| Compound | System | Theory | Remark | Result |
|---|---|---|---|---|
| amorphous In-Ga oxide (In:Ga = 1:5) | Ga atom (bonded to 5 O at 1.83 to 2.19 Å), defect-free, quenched sample 3 | LAK on r²SCAN geometries | such values missed their lab check; a learned potential made the glass | quadrupole coupling C_Q of ⁷¹Ga 18.6 MHz |
| a-In–Ga–Zn–O with cation ratio In:Ga:Zn = 2:3:1 | Ga atom (bonded to 4 O at 1.83 to 1.91 Å), pristine, quenched model 8 | r²SCAN with semicore states | such values missed their lab check; a learned potential made the glass; the sign means little, as η is near 1 | quadrupole coupling C_Q of ⁷¹Ga 17.2 MHz |
| a-In–Ga–Zn–O with cation ratio In:Ga:Zn = 1:1:2 | Ga atom (bonded to 4 O; 3.41 Å from the defect) at an O vacancy holding one H (charge +1; as H on metal; the missing O was bonded to 1 In and 2 Zn; nearest metals Zn at 1.9 Å, Zn at 1.9 Å, In at 2.8 Å, Ga at 3.2 Å and Ga at 3.4 Å) | HSE06 on r²SCAN geometries | such values missed their lab check; a learned potential made the glass | quadrupole coupling C_Q of ⁷¹Ga -9.3 MHz |
| amorphous Ga-Zn oxide (Ga:Zn = 1:5) | Ga atom (bonded to 4 O; 3.84 Å from the defect) at interstitial H (charge -1; as H on metal; nearest metals Zn at 1.7 Å, Zn at 2.0 Å, Zn at 2.4 Å, Zn at 2.5 Å and Zn at 2.9 Å) | DFT-r2SCAN | such values missed their lab check; a learned potential made the glass; usually not the lowest form at this charge | quadrupole coupling C_Q of ⁷¹Ga -12.1 MHz; field-gradient asymmetry η 0.89 |
| gallium zinc oxide (amorphous, 5 Ga per 1 Zn) | Ga atom (bonded to 6 O; 3.66 Å from the defect) at an O vacancy (charge 0; the missing O was bonded to 3 Ga; nearest metals Ga at 1.4 Å, Ga at 1.6 Å, Ga at 2.0 Å, Ga at 2.8 Å and Zn at 3.1 Å) | DFT-r2SCAN | such values missed their lab check; a learned potential made the glass | quadrupole coupling C_Q of ⁷¹Ga 21.2 MHz; field-gradient asymmetry η 0.29 |
| indium gallium oxide (amorphous, 1 In per 1 Ga) | Ga atom (bonded to 4 O; 3.03 Å from the defect) at an O vacancy (charge +2; the missing O was bonded to 1 In and 3 Ga; nearest metals Ga at 2.2 Å, Ga at 2.3 Å, Ga at 2.3 Å, In at 2.7 Å and Ga at 3.0 Å) | DFT-r2SCAN | such values missed their lab check; a learned potential made the glass | quadrupole coupling C_Q of ⁷¹Ga -13.1 MHz; field-gradient asymmetry η 0.29 |
| gallium zinc oxide (amorphous, 2 Ga per 1 Zn) | Ga atom (bonded to 5 O at 1.88 to 2.10 Å), pristine, quenched model 5 | LAK on r²SCAN geometries | such values missed their lab check; a learned potential made the glass; the sign means little, as η is near 1 | quadrupole coupling C_Q of ⁷¹Ga -9.8 MHz |
| amorphous In-Ga oxide (In:Ga = 1:2) | Ga atom (bonded to 4 O at 1.81 to 1.87 Å), defect-free, quenched sample 4 | r²SCAN with semicore states | such values missed their lab check; a learned potential made the glass | quadrupole coupling C_Q of ⁷¹Ga 20.2 MHz |
| a-In–Ga–Zn–O with cation ratio In:Ga:Zn = 3:1:1 | Ga atom (bonded to 4 O at 1.82 to 2.00 Å), pristine, quenched model 5 | LAK on r²SCAN geometries | such values missed their lab check; a learned potential made the glass | quadrupole coupling C_Q of ⁷¹Ga 24.4 MHz |
| Ga2O3 with an amorphous structure | Ga atom (bonded to 5 O at 1.83 to 2.16 Å), pristine, quenched model 5 | r²SCAN with semicore states | such values missed their lab check; a learned potential made the glass | quadrupole coupling C_Q of ⁷¹Ga -22.4 MHz |
| amorphous In-Ga oxide (In:Ga = 2:1) | Ga atom (bonded to 4 O; to 5 O without the defect; 2.18 Å from the defect) at an O vacancy (charge 0; the missing O was bonded to 2 In and 1 Ga; nearest metals In at 1.9 Å, In at 2.1 Å, Ga at 2.2 Å, In at 3.6 Å and In at 3.6 Å) | LAK on r²SCAN geometries | such values missed their lab check; a learned potential made the glass; it may ionize in a larger cell | quadrupole coupling C_Q of ⁷¹Ga 21.5 MHz |
| a-In–Ga–Zn–O with cation ratio In:Ga:Zn = 2:1:3 | Ga atom (bonded to 4 O; 3.44 Å from the defect) at an O vacancy (charge +2; the missing O was bonded to 2 In and 1 Zn; nearest metals Zn at 2.4 Å, Zn at 2.6 Å, In at 2.7 Å, In at 3.0 Å and In at 3.1 Å) | HSE06 on r²SCAN geometries | such values missed their lab check; a learned potential made the glass | quadrupole coupling C_Q of ⁷¹Ga 21.3 MHz |